Calculated properties

r2SCAN+rVV10 predicts that the (10-11) facet of GeSb2 (P-3m1, #164) has a work function of 4.4 eV.
r²SCAN gives the (10-10) facet of Y2Tc3Ru (P63/mmc, #194) a work function of 3.0 eV.
r²SCAN predicts that the (001) facet of Pt5ZnAs (P4/mmm, #123) has a work function of 5.3 eV.
r²SCAN predicts that the (0001) facet of Ti3C2Cl2 (R-3m, #166) has a work function of 4.5 eV.
LDA gives the (10-12) surface of U4WMo (P6/mmm) a work function of 4.1 eV.
LDA gives the (100) facet of Ir3Ge2Te (P21/c, #14) a work function of 4.9 eV.
r²SCAN predicts that the (112) facet of Ta5VRe4 (P4/mmm, #123) has a work function of 4.1 eV.
r²SCAN gives the (11-23) surface of Hf3CN (R-3) a work function of 4.0 eV.
r²SCAN predicts that the (21-31) facet of ScTa3O6 (R-3, #148) has a work function of 4.0 eV.
r²SCAN gives the (11-23) surface of Ta2NiBe3 (R-3m) a work function of 4.3 eV.
r²SCAN gives the (110) surface of Rh3Ga3Ge4 (Im-3m) a work function of 4.4 eV.
r²SCAN predicts that the (100) facet of ScCuSn (F-43m, #216) has a work function of 3.8 eV.
r2SCAN+rVV10 predicts that the (111) facet of Ac2AgIn (Fm-3m, #225) has a work function of 2.9 eV.
GGA-PBEsol predicts that the (013) facet of HoScHg (Pnma, #62) has a work function of 3.6 eV.
r²SCAN predicts that the (11-20) facet of Ta6Mo2FeBe3 (P-3m1, #164) has a work function of 4.6 eV.
r²SCAN gives the (10-10) facet of Zr2NbC3 (P63/mmc, #194) a work function of 3.7 eV.
r²SCAN gives the (103) facet of CaCo4 (I4/mmm, #139) a work function of 3.9 eV.
r2SCAN+rVV10 gives the (100) facet of La4GeI5 (C2/m, #12) a work function of 3.0 eV.
r²SCAN gives the (114) surface of PtCu3Be4 (I4/mmm) a work function of 5.1 eV.
GGA-PBEsol predicts that the (20-21) facet of LaPd2Cd3 (P6/mmm, #191) has a work function of 3.7 eV.
r²SCAN predicts that the (001) facet of ReAlGe (P4/nmm, #129) has a work function of 4.8 eV.
r²SCAN predicts that the (31-1) facet of Zr2Mo2C3 (C2/m, #12) has a work function of 3.7 eV.
r²SCAN gives the (11-20) surface of ScRh2In (P63/mmc) a work function of 4.3 eV.
r²SCAN gives the (110) facet of cubic perovskite barium ruthenate a work function of 4.8 eV.
GGA-PBEsol predicts that the (102) surface of Ru2Be3Ge (P4/mmm) has a work function of 4.9 eV.
r²SCAN predicts that the (5-1-41) facet of TiV2Mo6 (P-31m, #162) has a work function of 4.0 eV.
r²SCAN gives the (001) surface of NbNiOs (Pnma) (no spin) a work function of 3.7 eV.
r2SCAN+rVV10 predicts that the (001) surface of Sr3Pd2O5 (Immm) has a work function of 2.8 eV.
r²SCAN gives the (111) surface of FeNi2Pt (P4/mmm) a work function of 5.1 eV.
LDA predicts that the (101) surface of Mo4C3 (C2/m) has a work function of 4.7 eV.
r²SCAN gives the (001) facet of Mg2Ti3Rh2AuIn3 (I-4m2, #119) a work function of 3.6 eV.
r²SCAN predicts that the (0001) surface of Hf3C2O (P-3m1) has a work function of 4.3 eV.